Computed values

RhIr2Pt (space group Pmm2) / DFT (r2SCAN) / average Bader charge of Rh: 0.14 e / average Bader charge of Ir: 0.02 e / average Bader charge of Pt: -0.19 e
monoclinic Y<sub>4</sub>N<sub>2</sub>Se<sub>2</sub>S (space group C2/m) / DFT (r2SCAN) / average Bader charge of Y: 1.99 e / average Bader charge of N: -1.85 e / average Bader charge of Se: -1.41 e / average Bader charge of S: -1.46 e
RbK2Mg2F7 (space group I4/mmm) / DFT (r2SCAN) / average Bader charge of Rb: 0.89 e / average Bader charge of K: 0.89 e / average Bader charge of Mg: 1.79 e / average Bader charge of F: -0.89 e
rhombohedral Ca<sub>4</sub>MgZnGa<sub>2</sub> (space group R-3m) / DFT (r2SCAN) / average Bader charge of Ca: 1.28 e / average Bader charge of Mg: 0.07 e / average Bader charge of Zn: -1.17 e / average Bader charge of Ga: -2.00 e
rhombohedral CoMnCr<sub>2</sub>Se<sub>6</sub> (space group R3) / DFT (r2SCAN) / average Bader charge of Co: 0.65 e / average Bader charge of Mn: 1.16 e / average Bader charge of Cr: 1.24 e / average Bader charge of Se: -0.72 e
tetragonal Sr<sub>2</sub>Pd<sub>3</sub>Zn<sub>4</sub>Ga (space group P-4m2) / DFT (r2SCAN) / average Bader charge of Sr: 1.40 e / average Bader charge of Pd: -0.91 e / average Bader charge of Zn: 0.04 e / average Bader charge of Ga: -0.24 e
monoclinic Na<sub>2</sub>ZrS<sub>3</sub> (space group C2/m) / DFT (r2SCAN) / average Bader charge of Na: 0.86 e / average Bader charge of Zr: 2.24 e / average Bader charge of S: -1.32 e
cubic Sr<sub>4</sub>Ti<sub>3</sub>TaO<sub>12</sub> (space group Im-3m) / r²SCAN+U / average Bader charge of Sr: 1.63 e / average Bader charge of Ti: 2.30 e / average Bader charge of Ta: 2.92 e / average Bader charge of O: -1.36 e
hexagonal Mg<sub>3</sub>Au (space group P6<sub>3</sub>/mmc) / DFT (r2SCAN) / average Bader charge of Mg: 1.46 e / average Bader charge of Au: -4.37 e
orthorhombic YMg<sub>4</sub>Ag<sub>2</sub> (space group Cmmm) / DFT (r2SCAN) / average Bader charge of Y: 1.71 e / average Bader charge of Mg: 0.85 e / average Bader charge of Ag: -2.55 e
BaMgIrAl2 (space group P4/mmm) / DFT (r2SCAN) / average Bader charge of Ba: 0.96 e / average Bader charge of Mg: 1.39 e / average Bader charge of Ir: -4.97 e / average Bader charge of Al: 1.31 e
orthorhombic Li<sub>2</sub>MnCl<sub>4</sub> (space group Imma) / r²SCAN+U / average Bader charge of Li: 0.91 e / average Bader charge of Mn: 1.46 e / average Bader charge of Cl: -0.82 e